We ran harmonic transition-state theory on RPBE//rev-vdW-DF2 on the reaction Si2H6* → 2 SiH3* on Ru(10-15) precovered with 2.4 Me-amd per nm² (1.69 nm² cell, Me-amd: N,N'-dimethylacetamidinate) (remark: an adsorbed state may be short-lived; the barrier may be far too high, as the path may not begin at the reactant's lowest pose; only an estimate, as no saddle converged) and found that its common logarithm of the rate constant of the back reaction in s⁻¹ per site, at 300 °C and unit coverages is -2.0.